| Compound | Space group | Case | Method | Remark | Result |
|---|---|---|---|---|---|
| the reaction CH3N(C)CH2CH2NCH2* → CH3N(C)CH2CH2NCH* + H* on Al/Ni-terminated NiAl(110) | - | - | optB88-vdW//rev-vdW-DF2 | the same calculation in rev-vdW-DF2 missed its lab check | forward activation barrier from the adsorbed reactant 0.60 eV |
| zinc-blende GaAs | F-43m, cubic | B atom occupying an As lattice site (B<sub>As</sub>), charge 0 | DFT-r2SCAN | such values missed their lab check; one k-point can split like atoms by about 0.3 eV | initial-state chemical shift of the As 3d binding energy with respect to the defect-free host, averaged over 3 atoms located 3.6 Å from the center of the defect -0.08 eV; initial-state chemical shift of the As 3d binding energy with respect to the defect-free host, averaged over 6 atoms located 4.0 Å from the center of the defect -0.09 eV; initial-state chemical shift of the As 3d binding energy with respect to the defect-free host, averaged over 3 atoms located 4.4 Å from the center of the defect 0.23 eV |
| amorphous SiO<sub>2</sub> surface with an OH density of 4.1 nm⁻² | - | reaction [C4H12NSi]* + Mo(cht)(CO)3 → [C4H12NSi]Mo(cht)(CO)2* + CO (Mo(cht)(CO)3 = tricarbonyl(cycloheptatriene)molybdenum) at a full inhibitor layer of bis(dimethylamino)dimethylsilane (bound by SiMe2(NMe2)2 + H* → SiC4H12N* + C2H7N; 2.1 per nm²), 1.45 nm² cell | HSE06-D3(BJ)//r2SCAN+rVV10 | not checked against measurements; from a constrained structure, not a true saddle; one patch of a glass that a learned potential made; the reference layer relaxed to a lower form; the slab has a lower form | E<sub>TS</sub> relative to the separated reactants 0.74 eV; surface reaction barrier starting from the adsorbed state 1.62 eV |
| H-Si(111) surface with each top Si atom singly terminated | - | etch step (*Si)GeBr3 + H2O(g) → *SiH + GeBr3(OH)(g) (H2O breaking the last Ge-Si back bond), 1.15 nm² cell | HSE06-D3(BJ)//r2SCAN+rVV10 with a ωB97M-V cluster correction | r2SCAN+rVV10 missed its lab check on barriers | E<sub>act</sub> (adsorbed reactants → TS) 2.68 eV; TS energy relative to isolated reactants 2.46 eV; transition-state energy relative to the adsorbed products 2.20 eV; overall activation energy (maximum energy rise from any state to any later state, desorption included) 2.68 eV |